DFT results

According to r2SCAN+rVV10, the band of the Zr-O stretch of O bonded to Hf and Zr (mixed with the antisymmetric Zr-O stretch of O bonded to Hf and three Zr; one mode per cell) at the reacting site before the step O-H* + O-HfCl3* → (O)2HfCl2* + HCl (earlier: HfCl4 binds at O-H and loses Cl as HCl) on hydroxylated monoclinic ZrO2(-111), with 4.5 bridging OH per nm² (1.3 nm² cell) (remark: less sure, as it couples to atoms that were held) has a contribution of the assigned motion to the band of 58 %.
According to r2SCAN+rVV10, the band of the skeletal bend at N bonded to two C and two Ru (mixed with the antisymmetric Ru-N stretch of N bonded to two C and two Ru; skeletal bend at Ru bonded to N and 9 Ru; the lower in wavenumber of 2 such; one mode per cell) at the reacting site before the step SiMe3* → SiMe2* + Me* (earlier: SiMe3(NMe2) dissociates at its bond to NMe2) on clean Ru(0001) (in-plane cell area of 1.0 nm²) has a contribution of the assigned motion to the band of 40 %.
According to r2SCAN+rVV10, the band of the bend of OH bonded to Ga and In (mixed with the bend of OH bonded to two Zn; the 3rd highest in wavenumber of 3 such; one mode per cell) at the reacting site after the step O-H* + AlMe3 → O-AlMe2* + CH4 on a-InGaZnO4 terminated by OH at an areal density of 6.9 nm⁻² (in-plane cell area of 1.2 nm²) (remark: one small patch, and a learned potential made the glass; the product may have lower forms) has a contribution of the assigned motion to the band of 50 %.
At the r2SCAN+rVV10 level, the band of the Hf-Cl stretch of Cl bonded to Hf (mixed with the antisymmetric Hf-O stretch of OH bonded to two Hf; the higher in wavenumber of 2 such; one mode per cell) at the reacting site after the step O-HfCl3* + H2O → O-HfCl2(OH)* + HCl (earlier: HfCl4 binds at O-H and loses Cl as HCl) on a-HfO2 terminated by OH at an areal density of 6.7 nm⁻² (in-plane cell area of 1.2 nm²) (remark: one small patch, and a learned potential made the glass; the product may have lower forms; less sure, as it couples to atoms that were held) shows a contribution of the assigned motion to the band of 64 %.
According to r2SCAN+rVV10, the band of the rock of CH3 bonded to N (the 3rd highest in wavenumber of 4 such; 5 modes per cell) at the reacting site after the step O-SiMe3* + SiH(NMe2)3 → O-SiH(NMe2)2* + SiMe3(NMe2) (earlier: SiMe3(NMe2) binds at O-H and loses NMe2 as HNMe2) on α-cristobalite SiO2(101) slab bearing 4.9 single silanols (≡Si-OH) per square nanometer of surface (in-plane cell area of 1.6 nm²) (remark: the product may have lower forms) has a contribution of the assigned motion to the band of 76 %.
At the r2SCAN+rVV10 level, the band of the skeletal bend at CH bonded to two C and Ru (mixed with the antisymmetric Ru-C stretch of CH bonded to two C and Ru; the higher in wavenumber of 2 such; one mode per cell) at the reacting site after the step Ru(chd)(CO)3 → Ru(chd)(CO)2* + CO (chd = 1,3-cyclohexadiene) on β-Si3N4(0001) with NH2 and NH coverages of 6.0 and 6.0 nm⁻² (in-plane cell area of 1.5 nm²) (remark: the product may have lower forms) shows a contribution of the assigned motion to the band of 52 %.
According to r2SCAN+rVV10, the band of the Si-C stretch of CH3 bonded to Si (mixed with the wag of SiH2 bonded to C and Ge; one mode per cell) at the reacting site after the step SiH3CH3(g) → SiH2CH3* + H* (at neighbouring atoms of two dimers in one row (bare Si and bare Ge)) on pristine Si(001)(2×1) (in-plane cell area of 2.4 nm²) (remark: the product may have lower forms) has a contribution of the assigned motion to the band of 78 %.
According to r2SCAN+rVV10, the band of the symmetric Hf-O stretch of OH bonded to Hf (mixed with the bend of OH bonded to Hf; antisymmetric Al-O stretch of OH bonded to two Al; one mode per cell) at the reacting site after the step O-H* + O-Hf(OH)3* → (O)2Hf(OH)2* + H2O (earlier: HfCl4 binds at O-H and loses Cl as HCl, then H2O replaces the grafted group's Cl with OH, releasing HCl (three times)) on hydroxylated (0001) surface of α-Al2O3 at a bridging OH coverage of 15.3 nm⁻² (in-plane cell area of 1.4 nm²) (remark: the product may have lower forms; less sure, as it couples to atoms that were held) has a contribution of the assigned motion to the band of 44 %.
At the r2SCAN+rVV10 level, the band of the bend of CH bonded to two C and Rh (mixed with the C-C stretch of CH bonded to two C and Rh; the highest in wavenumber of 6 such; 2 modes per cell) at the reacting site before the step C5H5* + H* → CpH (earlier: CpH dissociates at a bond to H) on clean Rh(111) (in-plane cell area of 1.0 nm²) shows a contribution of the assigned motion to the band of 63 %.
According to r2SCAN+rVV10, the band of the antisymmetric deformation of CH3 bonded to Mo and Si (mixed with the umbrella of CH3 bonded to N; the higher in wavenumber of 2 such; 2 modes per cell) at the reacting site after the step SiMe3(NMe2) → SiMe3* + NMe2* on clean Mo(110) (in-plane cell area of 1.1 nm²) (remark: the product may have lower forms) has a contribution of the assigned motion to the band of 66 %.